First-principles data

Crystal & Symmetry & Case & Functional & Remark & Result \\
\hline
SiO2-on-Si3N4 structure & - & Si atom (bonded to 4 N at 1.66 to 1.74 Å; 3.1 Å from the defect's centre; 6.8 Å into the amorphous Si3N4 from the interface) at an N vacancy (charge -3; 4.6 Å into the amorphous Si3N4 from the interface) in a stack & HSE06 ΔSCF & atoms' shifts narrowly missed their lab check; one small model of the interface; atoms move off their sites; the frozen core made Si's shifts 12% too large in test molecules & Si 2p core-level shift relative to the same atom in the defect-free structure -3.05 eV \\
hydrogen interstitial close to the amorphous Al2O3/amorphous InGaZnO4 interface & - & distance to interface 2 = 5.2 Å, in a-Al2O3, CN(O) = 1 at q = +1, CN(Al) = 1 at q = -1 & HSE06 & one site in one model & spin-only total magnetic moment of the supercell, charge state -1 0.00 μ_B; closest-neighbor bond length of the H atom, to Al, charge state -1 1.726 Å; atomic charge of H in the intrinsic atomic orbital basis, charge state -1 -0.27 e \\
amorphous 1:1:2 indium-gallium-zinc oxide & - & O atom (bonded to 1 In, 1 Ga and 1 Zn; 2.69 Å from the defect) at interstitial H (charge +1; as a hydroxyl; nearest metals Zn at 2.3 Å, Zn at 2.5 Å, Ga at 2.5 Å, In at 2.9 Å and Ga at 3.0 Å) & r²SCAN & such values missed their lab check; a learned potential made the glass; the sign means little, as η is near 1 & ¹⁷O NMR quadrupolar coupling parameter C_Q 4.31 MHz; quadrupolar asymmetry 1 \\
HexSH adsorbed on TiN(111), with a full layer of NH in the places of the next N & - & coverage 0.68 per nm², intact & r2SCAN+rVV10 & an idealized termination & total Bader charge summed over the adsorbate atoms, net of nuclear charge -0.01 e; work function change upon adsorption 0.08 eV \\
tetragonal (P42/nmc) HfO2 with Sr on 9.38% of the cation sites and compensating vacancies on 4.69% of the O sites & - & stress-free, one quasi-random Hf29Sr3O61 cell & r2SCAN+rVV10 & the tetragonal cell is distorted, and is tetragonal only on average & average volume per cation 33.67 Å3 \\
a-HfSiO4 & - & reaction Hf-O + NH3 → Hf-NH2 + H-O of one molecule with one Hf-O bond, breaking one 1.97 Å bond picked so that both TS and product lie low in energy, where the target Hf has 6 bonds to O and the outgoing O has 2 to Hf meeting at 107° & r2SCAN+rVV10 & a learned potential made the glass; other bonds change too & ΔE_ZPE (free gas + empty glass → pre-reactive complex) 0.14 eV \\
F_O in a-InGaZnO4 & - & O site, original bond lengths 1.82 Å (Ga), 2.01 Å (Zn), 2.11 Å (In) & HISS & a learned potential made the glass; not checked against measurements; one site in one model; the ion has left its site, so it's more like an interstitial near a neutral vacancy & (+/−) defect level below the bottom of the conduction band -0.10 eV \\
quartz (SiO2) & P3_221, No. 154 & S(O)–P(Si), charge -1, C1 symmetry, local vibrational mode: the highest of 2 found about its light atoms, mostly of atoms other than the defect's P, in a phonon gap & HSE06 at r2SCAN's lattice & its lab check passed, but had no case like this; further local modes may be missing & vibrational frequency in the harmonic approximation 990 cm^-1 \\
hydrogenated a-SiCN containing 39 atom % H (Si36N22C28H54 supercell) & - & one triplet O2 molecule, at rest in the lowest-energy site of one cell, centered 2.31 Å from the nearest atom of the pristine glass, shortest contact O–H 2.39 Å & r2SCAN+rVV10 & the glass is a bond-switching model; the search can miss sites where the gas takes an electron or reacts & net Bader charge on the molecule -0.05 e; spin population on the molecule normalised to that of the free molecule 0.98; bond length r of the molecule 1.226 Å; max. glass-atom displacement 0.30 Å; strain energy of the glass network 0.02 eV \\
the gas-phase dissociative electron attachment e⁻ + Me2NNH2 → CH3NNH2⁻ + CH3 & - & parent molecule: 1,1-dimethylhydrazine & CCSD(T)//ωB97X-D3(BJ) & not checked against measurements & thermochemical threshold at 0 K 2.78 eV \\
interstitial H in amorphous In-Ga-Zn oxide (In:Ga:Zn = 2:1:2) & - & mean over sites & HSE06 & a learned potential made the glass; not checked against measurements; the RPA puts such levels lower in energy; some of its traps are shallow in r2SCAN, and may ionise in a larger cell & (+/−) defect level below the bottom of the conduction band -0.80 eV; energy separation EC − ET for the +1/-1 transition, each charge state having made any downhill hop -0.80 eV \\
amorphous HfO2 surface with an F coverage of 6.7 nm⁻² & - & reaction Hf(NMe2)3* + F* → Hf vacancy + HfF(NMe2)3(g) at a top Hf atom (originally bonded to 5 F and 1 O), 1.19 nm² surface cell & r2SCAN+rVV10 & not checked against measurements; one patch of a glass that a learned potential made; the surface is metastable, as it has a lower form & desorption energy (E_des) of the etch product 4.83 eV \\